r2SCAN+U predicts that monoclinic PtNi2F8 (C2/m, no. 12) has a distance to the next valence band of its spin of 0.01 eV.
r2SCAN+rVV10 gives triclinic MnCuTe3 (P-1, no. 2) a computed band gap with spin-orbit coupling of 0.00 eV.
r2SCAN predicts that tetragonal Ag2Pd9Hf (P4/mmm, no. 123) has a permittivity at 633 nm (ε1) of -5.8 and a permittivity at 633 nm (ε2) of 20.
r2SCAN predicts that cubic Fe4VHf (F-43m, no. 216) has an electrons per atom (filled shells, Hf 5d) of 3.2, a band centre from the Fermi level (filled shells, Hf 5d) of -2.64 eV, an electrons per atom (filled shells, V 3d) of 3.8, a band centre from the Fermi level (filled shells, V 3d) of -2.13 eV, an electrons per atom (filled shells, Fe 3d) of 6.8 and a band centre from the Fermi level (filled shells, Fe 3d) of -2.69 eV.
r2SCAN predicts that orthorhombic Cu4Ca4Si3 (Cmcm, no. 63) has a nearest neighbours (Cu–Si) of 2.41 Å, a nearest neighbours (Ca–Cu) of 2.85 Å and a nearest neighbours (Ca–Si) of 2.92 Å.
r2SCAN gives monoclinic SnRu2Y2 (C2/c, no. 15) an electrons per atom (filled shells, Y 4d) of 1.9, a band centre from the Fermi level (filled shells, Y 4d) of -2.07 eV, an electrons per atom (filled shells, Ru 4d) of 7.5, a band centre from the Fermi level (filled shells, Ru 4d) of -2.06 eV, an electrons per atom (filled shells, Sn 5s) of 1.3 and a band centre from the Fermi level (filled shells, Sn 5s) of -8.03 eV.
r2SCAN gives orthorhombic CuBaP2 (Cmcm, no. 63) a mean Bader charge (Ba) of 1.30 e, a mean Bader charge (Cu) of 0.21 e and a mean Bader charge (P) of -0.76 e.
r2SCAN+rVV10 gives Y6BiAs2Se3 (C2/m) a wavelength (dip in reflectance) of 730 nm and a reflectance (dip in reflectance) of 14 %.
r2SCAN predicts that SrNi3Si2 (P63/mmc) has a states at the Fermi level of 0.46 per eV per atom.
r2SCAN+U predicts that triclinic Co2MgBaF8 (P-1, no. 2) has an elastic constant (C24) of 12.8 GPa, an elastic constant (C25) of 0.2 GPa, an elastic constant (C26) of 18.9 GPa, an elastic constant (C34) of 13.8 GPa, an elastic constant (C35) of -4.1 GPa and an elastic constant (C36) of 6.5 GPa.
r2SCAN gives Zn2InGa2 (P4/mbm) a permittivity at 633 nm (ε1) of -49 and a permittivity at 633 nm (ε2) of 13.
r2SCAN+rVV10 gives CsRbPdI4 (Pmmm) a distance to the next valence band of 0.16 eV.
r2SCAN+rVV10 predicts that RbTlAg2Cl5 (P4/mmm) has a states at Fermi level with spin-orbit coupling of 0.21 per eV per atom.
r2SCAN predicts that BaDy2PdO5 (P4/mbm) has a hole mass (in the ab plane) of 3.5 m_e and a hole mass (along c) of 2.5 m_e.
r2SCAN+rVV10 predicts that monoclinic YbGeBr4 (P2/m, no. 10) has a nearest neighbours (Ge–Br) of 2.83 Å and a nearest neighbours (Yb–Br) of 2.86 Å.
GW (G0W0@r2SCAN) gives paralstonite BaCaC2O6 a computed least direct gap of 7.76 eV, a quasiparticle weight at valence top of 0.80, a quasiparticle weight at conduction bottom of 0.85, a computed band gap with spin-orbit coupling of 7.75 eV and a computed least direct gap with spin-orbit coupling of 7.76 eV.
r2SCAN predicts that BaAuF6 (C2/m) has a volume of 17.2 Å³/atom.
r2SCAN predicts that tetragonal Fe5Nb2GeB2 (P4/mbm, no. 127) has a shear modulus of 130 GPa, a Young's modulus of 320 GPa, a Poisson ratio of 0.23, a density of 8.40 g/cm³, a hydrostatic bulk modulus of 194 GPa and a universal anisotropy index of 0.17.
r2SCAN predicts that monoclinic WRb2O2F4 (C2/m, no. 12) has an electrons per atom (filled shells, F 2p) of 5.6 and a band centre from the valence band top (filled shells, F 2p) of -4.19 eV.
r2SCAN+U gives monoclinic VNa2OF4 (C2/c, no. 15) a gap slope with pressure of 1.1 meV/GPa, a computed gap slope with log volume of -0.05 eV, a computed least direct gap slope with log volume of -0.05 eV, a log moment slope with log volume of 0.10 and a hydrostatic bulk modulus of 44.0 GPa.
r2SCAN predicts that orthorhombic Co5V3 (Cmmm, no. 65) has a plasma frequency of 2.53 eV, a rms Fermi velocity of 1.85 ×10⁵ m/s, a resistivity times mean free path of 15.5 ×10⁻¹⁶ Ω m², a lowest plasma frequency of 2.34 eV, a highest plasma frequency of 2.82 eV and a resistivity times mean free path along best axis of 13.3 ×10⁻¹⁶ Ω m².
r2SCAN gives trigonal Hg2SrRb3F9 (P-3m1, no. 164) a mean electron mass of 0.56 m_e.
r2SCAN gives trigonal Ir7CoFe4 (P-3m1, no. 164) a largest spin moment within a sphere of 3.07 μB.
r2SCAN predicts that tetragonal Al3Zn5Dy (I4/mmm, no. 139) has a mean Bader charge (Dy) of 1.38 e, a mean Bader charge (Zn) of -0.51 e and a mean Bader charge (Al) of 0.39 e.
r2SCAN predicts that orthorhombic Ga5Pd3Sc2 (Cmc2_1, no. 36) has a nearest neighbours (Pd–Ga) of 2.49 Å, a nearest neighbours (Sc–Pd) of 2.80 Å and a nearest neighbours (Sc–Ga) of 2.88 Å.
HSE06 gives monoclinic V3Hg2Cl8 (C2/m, no. 12) a sizes of the largest moments within atomic spheres (V) of 2.17 μB.
r2SCAN gives cubic Co4NiS8 (F-43m, no. 216) a field gradient Vzz (Co) of -1.48 ×10²¹ V/m², a field gradient's asymmetry (Co) of 0.00, a quadrupole coupling size (Co) of 15.0 MHz and a highest NQR line (Co) of 3.22 MHz.
r2SCAN+rVV10 predicts that tetragonal Bi2Ca2Ba2S (I4/mmm, no. 139) has a nearest neighbours (Ca–S) of 2.63 Å, a nearest neighbours (Ba–S) of 3.14 Å and a nearest neighbours (Ca–Bi) of 3.50 Å.
r2SCAN+rVV10 gives triclinic C2H5CdN3O5S (P-1, no. 2) an electrons per atom (filled shells, Cd 4d) of 10, a band centre from the valence band top (filled shells, Cd 4d) of -5.85 eV, an electrons per atom (filled shells, C 2p) of 2.5, a band centre from the valence band top (filled shells, C 2p) of -5.10 eV, an electrons per atom (filled shells, O 2p) of 5.0 and a band centre from the valence band top (filled shells, O 2p) of -2.81 eV.
r2SCAN gives CaBi2SnO6 (R3) a mean Bader basin volume (Ca) of 11.5 Å³, a mean Bader basin volume (Bi) of 19.6 Å³, a mean Bader basin volume (Sn) of 10.4 Å³ and a mean Bader basin volume (O) of 14.5 Å³.
r2SCAN gives V5Mo4Pd (P4/mmm) a mean Bader basin volume (V) of 10.7 Å³, a mean Bader basin volume (Mo) of 17.8 Å³ and a mean Bader basin volume (Pd) of 19.0 Å³.
r2SCAN gives orthorhombic IrTbGe (Pnma, no. 62) a permittivity at 633 nm (ε1) of 6.2 and a permittivity at 633 nm (ε2) of 13.